{"formula": "interstitial H near the interface of Al2O3 on In0.5Ga0.5As(110)", "case": "8.0 Å into the In0.5Ga0.5As from interface 2, the lower (110) face of In0.5Ga0.5As against Al2O3, bonded to 1 As at charge +1, bonded to 1 Ga at charge -1", "xc": "HISS", "remark": "one site in one model; shallow levels aren't counted", "charge state stable throughout the band gap of In0.5Ga0.5As [e]": 1}